DFT results

## a-SiO2 (4.1 OH/nm²), reaction O-H* + Ru(EtCp)2 → O-Ru(EtCp)* + EtCpH (Ru(EtCp)2 = bis(ethylcyclopentadienyl)ruthenium) at a full inhibitor layer of CF3COOH (bound by CF3COOH + OH* → C2O2F3* + H2O; 3.4 per nm²), less one molecule per cell,, 1.45 nm² periodic slab, gas held at 10 Pa
transition-state theory on ωB97M-V//r²SCAN+rVV10 results
remark: not checked against measurements; an unconfirmed saddle; one patch of a glass that a learned potential made; the separated products may be too high; the slab has a lower form; with estimated vibrations
log₁₀ of the net reaction rate per surface site (s⁻¹) at 150 °C, side reactions ignored: -27.1
log₁₀ of the net reaction rate per surface site (s⁻¹) at 250 °C, side reactions ignored: -22.6
log₁₀ of the net reaction rate per surface site (s⁻¹) at 350 °C, side reactions ignored: -19.5

## amorphous Si3N4 with 4.3 NH2 and 4.3 NH per nm², reaction N-H* + Ru(cymene)(chd) → N-Ru(chd)(cymene·H)* (Ru(cymene)(chd) = (1,3-cyclohexadiene)(p-cymene)ruthenium), 1.16 nm² cell, gas at 10 Pa
transition-state theory on rev-vdW-DF2//r²SCAN+rVV10 results
remark: this method missed its lab check on sticking probabilities; a lower path may exist; crowded by its periodic images; its edge-sharing tetrahedra may be unusually reactive; one patch of a glass that a learned potential made; the product can fall back, so it assumes a further step that takes 1 s; the saddle may be that of another motion; the slab has a lower form; with estimated vibrations
log₁₀ of the net reaction rate per surface site (s⁻¹) at 150 °C, side reactions ignored: -21.3
log₁₀ of the net reaction rate per surface site (s⁻¹) at 250 °C, side reactions ignored: -20.1
log₁₀ of the net reaction rate per surface site (s⁻¹) at 350 °C, side reactions ignored: -19.3
log₁₀ of the net reaction rate per surface site (s⁻¹) at 450 °C, side reactions ignored: -18.6

## clean W(110) surface, reaction triazole → C2H2N3* + H* (by N-H scission; triazole = 1,2,4-triazole), 1.13 nm² periodic slab, gas held at 10 Pa
transition-state theory on r²SCAN+rVV10 results
remark: this method missed its lab check on sticking probabilities; with estimated vibrations
log₁₀ of the net reaction rate per surface site (s⁻¹) at 150 °C, side reactions ignored: 0.4
log₁₀ of the net reaction rate per surface site (s⁻¹) at 250 °C, side reactions ignored: 3.1
log₁₀ of the net reaction rate per surface site (s⁻¹) at 350 °C, side reactions ignored: 4.3
log₁₀ of the net reaction rate per surface site (s⁻¹) at 450 °C, side reactions ignored: 4.4

## Ru(0001) surface covered by a quarter monolayer of oxygen on hcp sites in a (2×2) pattern, reaction Ru(EtCp)2 → Ru(EtCp)* + EtCp* (Ru(EtCp)2 = bis(ethylcyclopentadienyl)ruthenium), 1.01 nm² periodic slab, gas held at 10 Pa
transition-state theory on rev-vdW-DF2//r²SCAN+rVV10 results
remark: this method missed its lab check on sticking probabilities; a structure isn't fully relaxed; crowded by its periodic images; the product can fall back, so it assumes a further step that takes 1 s; the saddle may be that of another motion; with estimated vibrations
log₁₀ of the net reaction rate per surface site (s⁻¹) at 150 °C, side reactions ignored: -6.6
log₁₀ of the net reaction rate per surface site (s⁻¹) at 250 °C, side reactions ignored: -5.8
log₁₀ of the net reaction rate per surface site (s⁻¹) at 350 °C, side reactions ignored: -7.0
log₁₀ of the net reaction rate per surface site (s⁻¹) at 450 °C, side reactions ignored: -7.9